| Formula | Symmetry | Method | Remark | Result | measured |
|---|---|---|---|---|---|
| triclinic TcMnO3 | P-1, no. 2 | r2SCAN+U | - | computed electronic band gap 1.12 eV | - |
| trigonal Ta4Ba5O15 | P-3m1, no. 164 | r2SCAN | - | magnetic moment per atom 0.00 μ_B/atom | - |
| CuFe2O2F4 | P42/mnm | r2SCAN | - | magnetic moment per atom 0.00 μ_B/atom | - |
| Ag2BaGeSe4 | I222 | r2SCAN | - | D_calc 5.67 g/cm³; ΔE vs. competing phases -26 meV per atom; E_coh 3.57 eV/atom | density 5.821 g/cm³ (orthorhombic, calculated from X-ray cell) |
| trigonal Ta2Sc3N4 | P-3m1, no. 164 | r2SCAN | - | volume 11.9 A^3/atom | - |
| rhombohedral SbBO3 | R3, no. 146 | PBE | - | volume 34.3 A^3/atom | - |
| rhombohedral CaC3 | R-3m, no. 166 | r2SCAN+rVV10 | - | magnetic moment per atom 0.00 μ_B/atom | - |
| B3O4Cl | C2 | r2SCAN+rVV10 | - | D_calc 2.23 g/cm³; ΔE vs. competing phases 22 meV per atom; E_coh 6.28 eV/atom | - |
| rhombohedral Tc2Mg3H15 | R3, no. 146 | r2SCAN | - | E_f -0.12 eV/atom | - |
| orthorhombic FeCrScSi2 | Pbcm, no. 57 | PBEsol+DMFT at 600 K with a fixed double counting | - | minimum of the magnetic-ion character at the VBM and at the CBM (DMFT, 0 if gapless or if the gap is set by a wide band) 0.0 % | - |
| trigonal AgNaI2 | P3m1, no. 156 | r2SCAN+rVV10 | - | computed electronic band gap 2.43 eV | - |
| cubic PdTi2Li | Fm-3m, no. 225 | PBE | - | highest magnetic moment on any atom 0.57 μB; magnetization 0.32 T; absolute spin polarisation at the Fermi level 33 %; E(lowest non-FM order) − E(FM) 0.0 meV per magnetic atom | - |
| Na2GeN2 | C2/c | HSE06 | - | computed electronic band gap 2.73 eV | - |
| orthorhombic CuK3C4 | Ibam, no. 72 | DD-r2SCANH with spin-orbit coupling | - | computed electronic band gap 5.59 eV | - |
| BaAlPa2N5 | Immm | r2SCAN | - | E_f -1.66 eV/atom | - |
| triclinic PdFe3Sm4O12 | P-1, no. 2 | r2SCAN | 4f moments left out | highest magnetic moment on any atom 3.80 μB; magnetization 0.05 T; absolute spin polarisation at the Fermi level 32 %; E(lowest non-FM order) − E(FM) -206 meV per magnetic atom | - |